| crystal | symmetry | system | method | remark | result |
|---|---|---|---|---|---|
| TaN | P-62m | V migration by the vacancy mechanism, on Ta's site, paired with a vacancy of Ta | optB86b-vdW on r²SCAN geometries | the same calculation in r2SCAN missed its lab check; may not be converged with the cell's size | activation energy of diffusion at a fixed vacancy concentration 3.89 eV |
| amorphous In-Ga oxide (In:Ga = 2:1) | - | In atom (bonded to 6 O at 2.13 to 2.43 Å), defect-free, quenched sample 8 | DFT (r2SCAN) | such values missed their lab check, which had only other elements; a learned potential made the glass | quadrupole coupling C_Q of ¹¹⁵In 247 MHz; field-gradient asymmetry η 0.29 |
| dissociation of Mn(CF₃)(CO)₄⁺ into Mn(CF₃)(CO)₃ and CO⁺ in the gas phase | - | - | ωB97M-V//ωB97X-D3(BJ) | not checked against measurements; far from the other functionals; a ground state's spin is unsure | dissociation energy at 0 K 7.30 eV |
| reaction SiH2I2* → SiHI2* + H* on Si-terminated tetragonal MoSi2(112) precovered with 3.6 (Cp) per nm² | - | 1.65 nm² of surface per periodic cell | harmonic transition-state theory on rev-vdW-DF2 | this method missed its lab check on clean surfaces' barriers; the layer rearranges into a higher form than its reference, and a lower one may exist; the search may have missed a lower arrangement of the layer; the barrier may be too low, as DFT didn't follow the whole path | log10 of the forward rate constant in s⁻¹ (200 °C) -0.7; log10 of the forward rate constant in s⁻¹ (300 °C) 1.6; log10 of the forward rate constant in s⁻¹ (400 °C) 3.2; log10 of the backward rate constant in s⁻¹ (300 °C, per site at unit coverages) 3.1; log10 of the reaction probability per collision from the gas (300 °C, if the layer doesn't block it) -11.9 |
| polar orthorhombic HfO₂ (space group 29) with cation-site Gd at 6.25% and compensating O vacancies on 1.56% of the O sublattice | - | (111) epitaxial film, biaxial strain of -1%, alloy modelled by one Hf₃₀Gd₂O₆₃ SQS, spatially uniform switching via a tetragonal structure | r²SCAN+rVV10 | not checked against measurements | switching barrier 71.3 meV per formula unit; energy of the reversed state relative to the start, with the dopants left in place 26.5 meV per formula unit; spontaneous polarization (half the charge switched along c) 50.9 μC/cm²; spontaneous polarization (normal to the film) 30.0 μC/cm² |
| tellurobismuthite (Bi₂Te₃) | - | interstitial silicon atom | hybrid DFT (HSE06) | a lower state may be missing; this method missed its lab check | highest stable charge 4 e; lowest stable charge 0.00 e |
| zircon-type HfO₄Si | - | boron replacing silicon neighboring aluminum replacing silicon, charge -1, spin 1/2, about Cs symmetry, nucleus: O with 1 B at 1.45 Å and 2 Hf at 2.13 to 2.25 Å, 2.5 Å from the atom with the most spin, mean of 2 alike | PBEsol on HSE06 geometries | - | isotropic ¹⁷O hyperfine coupling a -3.04 MHz; axial ¹⁷O hyperfine coupling b (A∥ = a + 2b) -15.1 MHz; quadrupole coupling eQVzz/h of ¹⁷O -3.03 MHz; net spin on the atom (in its Voronoi cell) 0.097 electrons |
| clean NiSi(010) (Pnma setting, b the shortest axis) | - | surface Ni atom (bonded to 4 Si, and to Cl of the adsorbate; 0.2 Å above the adsorbate-free surface's top heavy atom) beside intact adsorbed GaCl3, surface concentration Γ = 0.89 nm⁻² | r²SCAN ΔSCF on r²SCAN+rVV10 geometries | its lab check passed, but had no case like this; the thin slab distorts; the surface is metastable, as it has a lower form; partly dissociated, with a bond stretched by over 18%; at best metastable, as a reacted form is lower | core-level Ni 2p3/2 binding-energy shift (relative to the substrate's own line) -0.82 eV; initial-state part of the Ni 2p3/2 shift (relative to the substrate's own line) -0.80 eV; final-state (screening) part of the Ni 2p3/2 shift (relative to the substrate's own line) -0.02 eV |
| gaseous MoF5(NH2) | - | name: amidopentafluoromolybdenum | binary-encounter-Bethe (BEB) theory on G0W0 levels//ωB97X-D3(BJ) | not checked against measurements | total electron-impact ionization cross section at 100 eV 12.6 Å²; total electron-impact ionization cross section at 200 eV 11.4 Å²; total electron-impact ionization cross section at 500 eV 7.51 Å²; total electron-impact ionization cross section at 1000 eV 4.77 Å² |
| ordered In₀.₁₂₅Al₀.₈₇₅N | Cm, #8 | boron replacing nitrogen, alloy with ordered site occupancy, 2a crystallographic site with 4 adjacent aluminum atoms, 1.94 Å away on average | DFT (r2SCAN) | the spin is unsure | unpaired electrons (charge +6) 0.0 |
| Si vacancy with added 4 H near the interface of pseudomorphic Si0.75Ge0.25 on Si(001) | - | 3.4 Å from interface 1 on the Si₀.₇₅Ge₀.₂₅ side | DFT (r2SCAN) | one site in one model; a nearby site is lower; a lower state of another sort isn't counted; not checked against measurements | binding energy (positive if bound) relative to 4 separate atoms of interstitial H 8.3 Å into the Si0.75Ge0.25 (Fermi level at the VBM of Si0.75Ge0.25) 7.76 eV |
| NH₃* + O* → NH₂* + OH* on Rh(111) predosed to 9.9 O per nm² | - | 1.01 nm² of surface per periodic cell | rev-vdW-DF2 | this method missed its lab check on clean surfaces' barriers; the layer rearranges into a higher form than its reference, and a lower one may exist; the search may have missed a lower arrangement of the layer | activation barrier from the separately adsorbed reactants 1.53 eV |